DFT results

niobium vanadium telluride Nb4VTe4 (space group #8)
functional: r2SCAN meta-GGA
formation enthalpy: -0.46 eV/atom

tantalum palladium germanide TaPd2Ge3 (space group #62)
functional: r2SCAN meta-GGA
formation enthalpy: -0.26 eV/atom

Rh2GeS5 (space group P2/m)
functional: r2SCAN+rVV10
formation enthalpy: -0.60 eV/atom

Mn2CuSbN (space group #123)
functional: r2SCAN meta-GGA
formation enthalpy: -0.16 eV/atom

Ba-Co-Pt compound BaCo4Pt2 (space group #147)
functional: r2SCAN meta-GGA
formation enthalpy: -0.28 eV/atom

barium vanadium antimonide BaV4Sb12 (space group #204)
functional: r2SCAN meta-GGA
formation enthalpy: -0.23 eV/atom

ZnGa2SiO6 (space group Aem2)
functional: r2SCAN meta-GGA
formation enthalpy: -2.28 eV/atom

titanium ruthenium oxide Ti2RuO6 (space group #113), no spin
functional: r2SCAN meta-GGA
formation enthalpy: -2.58 eV/atom

CoTa2O7 (space group C2/m)
functional: r2SCAN+U+rVV10
formation enthalpy: -2.45 eV/atom

zinc titanium nitride ZnTiN2 (space group #115)
functional: r2SCAN meta-GGA
formation enthalpy: -1.04 eV/atom

thorium manganese aluminum germanide ThMn2AlGe (space group #107)
functional: r2SCAN meta-GGA
formation enthalpy: -0.44 eV/atom

Ti5SiSb2 (space group #140)
functional: r2SCAN meta-GGA
formation enthalpy: -0.70 eV/atom

CrSbO4 (space group #109)
functional: r2SCAN+U
formation enthalpy: -2.00 eV/atom

Cu2TaIr3S8 (space group I-42m)
functional: HSE06 hybrid DFT
formation enthalpy: -0.73 eV/atom

ScAg3GaBi3 (space group Cm)
functional: r2SCAN+rVV10
formation enthalpy: -0.17 eV/atom

copper indium phosphide Cu6InP3 (space group #129)
functional: r2SCAN+rVV10
formation enthalpy: -0.09 eV/atom

Ca-Cr-Bi compound CaCr2Bi2 (space group #51)
functional: r2SCAN meta-GGA
formation enthalpy: -0.30 eV/atom

zinc chromium fluoride ZnCrF4 (space group #13)
functional: r2SCAN+U
formation enthalpy: -2.62 eV/atom

cesium manganese bromide Cs3MnBr5 (space group #140)
functional: r2SCAN+U+rVV10
formation enthalpy: -1.81 eV/atom

vanadium manganese iron carbide VMn4FeC2 (space group #2)
functional: r2SCAN meta-GGA
formation enthalpy: -0.01 eV/atom

barium lanthanum manganese oxide BaLa2MnO6 (space group #4)
functional: r2SCAN+U
formation enthalpy: -3.08 eV/atom

zinc iron aluminum telluride Zn3Fe2Al4Te12 (space group #121)
functional: r2SCAN+rVV10
formation enthalpy: -0.40 eV/atom

lead tin oxide Pb5SnO8 (space group #10)
functional: r2SCAN+rVV10
formation enthalpy: -1.35 eV/atom

Fe-Co-Pt compound Fe2CoPt (space group #123)
functional: r2SCAN meta-GGA
formation enthalpy: -0.22 eV/atom